[rev-vdW-DF2] reaction Ru(Me-amd)2(CO)2* → Ru(CH3NC(CH3)NCH2)(Me-amd)(CO)2* + H* on Ru(0001) precovered with 4.4 C2H5 per nm², 1.59 nm² cell, Me-amd: N,N'-dimethylacetamidinate (remark: this method missed its lab check on clean surfaces' barriers; the layer rearranges into a higher form than its reference, and a lower one may exist; the search may have missed a lower arrangement of the layer; it binds differently on the clean surface): ΔE_TS relative to the clean surface (gas-phase reference for both) = 2.88 eV
[optB88-vdW//rev-vdW-DF2] the reaction Rh(Me-amd)(CO)2* → Rh(CO)2* + Me-amd* on Rh(111) precovered with 5.7 NH per nm², 1.57 nm² cell, Me-amd: N,N'-dimethylacetamidinate (remark: the same calculation in rev-vdW-DF2 missed its lab check on clean surfaces' barriers; the barrier may be too high, as the path starts above the reactants' lowest state; it binds differently on the clean surface): ΔE_TS relative to the clean surface (gas-phase reference for both) = 1.31 eV
[RPBE//rev-vdW-DF2] dissociation of adsorbed CH3OH into adsorbed CH2OH and H on the Ir(111) surface precovered with 1.9 MeCp ligands per nm², slab area 1.61 × 10⁻¹⁴ cm² per cell (remark: it binds differently on the clean surface; the clean surface's cell may differ in width): ΔE_TS relative to the clean surface (gas-phase reference for both) = 0.41 eV
[rev-vdW-DF2] reaction Mo((CH3)3CN)2Cl2* → Mo((CH3)3CN)2Cl* + Cl* on Mo(110) precovered with 2.3 (CH3)3CN per nm², slab area 1.75 × 10⁻¹⁴ cm² per cell (remark: this method missed its lab check on clean surfaces' barriers; the saddle has no imaginary mode on a rigid slab; the clean surface's value is doubtful): ΔE_TS relative to the clean surface (gas-phase reference for both) = 2.15 eV